Computed values

When CoPt2Ni4 (R3m) is calculated with BEEF-vdW (remark: doubtful: it includes the strain energy of another functional's geometry), the heat of formation is 0.03 eV per atom.

We ran DFT (PBEsol) on a Fe dopant on a Ru site in Ca2LaRuO6 (R-3) (substituted fraction x = 1/4) (remark: doubtful: the moment doesn't fit the electron count, so bands are partly filled on this k-mesh) and found that its 589 nm reflectivity is 29.03 %, its RI at 589 nm is 3.042, its optical extinction coefficient at a wavelength of 589 nm is 0.899, its RI at 193 nm is 2.155 and its optical extinction coefficient at a wavelength of 193 nm is 1.230.

When a Cu dopant on a Mg site (next to 1 S and 3 Se) in ordered Mg0.5Cd0.5S0.5Se0.5 (Cm) (substituted fraction x = 1/8) is calculated with DFT (r2SCAN), the energy of substitution is 3.21 eV.

We ran DFT (PBEsol) on neutral Bi on the Fe site in Ba3Fe2BiO9 (P-3m1) (periodic cell with 30 atoms) and found that its average DOS within approximately ±0.4 eV of the Fermi level is 0.271 states/eV per atom, its spin polarization ratio near the Fermi energy is -54.42 %, its net μ_spin per cell is 9.822 μB and its largest local spin magnetic moment μ_spin is 2.740 μB.

We ran DFT-LDA on a neutral vacant Ge site (site 1 of 7) in Sn3Si5CGe7 (Cm) (48-atom cell, μi = μi(pure element)) (remark: doubtful: it includes the strain energy of another functional's geometry) and found that its energy of formation is 1.09 eV.

We ran DFT-LDA on a (110)-oriented film of InMnI3 (around 8 Å in thickness, indices relative to the ordered structure's axes) (remark: not the ground state) and found that its largest local spin magnetic moment μ_spin is 4.192 μB.

When a (001) slab of YRh4Ge2 (P4_2/mnm) (9.6 Å slab) is calculated with optB88-vdW (remark: doubtful: it includes the strain energy of another functional's geometry), the surface energy σ is 1.97 J/m².

When Ta8V (I4/mmm) is calculated with DFT (PBEsol), the lowest ω_opt(Γ) (< 0 if imaginary) is 78.28 cm⁻¹.

We ran DFT-LDA on a (11-20) slab of Ti4SnC2P (P-6m2) (7.9 Å slab) and found that its average DOS within approximately ±0.2 eV of the Fermi level is 0.481 states/eV per atom.

When a Cu dopant on a Co site in TaCo2Al (Fm-3m) (substituted fraction x = 1/16) is calculated with rev-vdW-DF2, the average DOS within approximately ±0.4 eV of the Fermi level is 0.553 states/eV per atom, the spin polarization ratio near the Fermi energy is -0.06 %, the net μ_spin per cell is 13.96 μB and the largest local spin magnetic moment μ_spin is 1.015 μB.

We ran HSEsol on the (100) surface of Pt2Cu5Ge (Pbam) (7.9 Å film) and found that its work function Φ is 4.61 eV.

We ran hybrid DFT (HSE06) on a Nb dopant on a W site (site 1 of 5) in ordered WGe0.2Si1.8 (I4mm) (with 5% niobium) and found that its average DOS within approximately ±0.4 eV of the Fermi level is 0.105 states/eV per atom.

When a neutral Hf vacancy (next to 6 Se) in Hf3Ti2S2Se8 (C2/m) (45-atom cell) is calculated with r2SCANh (remark: doubtful: the cell, or its vacuum, may be too small for this result), the calculated largest gap near EF is 0.993 eV and the calculated energy separation between the highest filled and lowest empty states is 0.993 eV.

When neutral Co on the Ta site (next to 12 Co, 3 Ta and 1 Ti) in TiTa3Co7Cu (P3m1) (36-atom cell, μi = μi(pure element)) is calculated with DFT (r2SCAN) (remark: doubtful), the energy of formation is 0.00 eV.

When ordered Mg0.25Zn0.75Se0.5Te0.25S0.25 (Cm) is calculated with hybrid DFT (HSE06), the calculated VBM–CBM gap is 2.22 eV.

We ran HISS on a neutral Y vacancy (17-fold site) in Y3Zn9Al2 (C2/m) (28-atom cell) and found that its average DOS within approximately ±0.4 eV of the Fermi level is 0.380 states/eV per atom.